Calculated properties

surface reaction MoOI2_ads → MoOI_ads + I_ads on Mo(110) with 10.7 × 10¹⁴ cm⁻² of preadsorbed O, cell cross-section 1.12 nm^2; RPBE//rev-vdW-DF2 (remark: the layer rearranges into a higher form than its reference, and a lower one may exist; an adsorbed state may be short-lived; the layer has a lower arrangement that the search missed; the barrier may be too high, as the path starts above the reactants' lowest state; no saddle, and the path may rise further); forward barrier on the proposed reaction coordinate, measured from the adsorbed reactant: 2.04 eV
reaction SiI* → I* + Si* on Mo/Si-terminated tetragonal MoSi2(110); r2SCAN+rVV10//rev-vdW-DF2 (remark: the same calculation in rev-vdW-DF2 missed its lab check; no saddle, as the path falls straight to the products; the top lies below the separated reactants or products); forward barrier on the proposed reaction coordinate, measured from the adsorbed reactant: -0.01 eV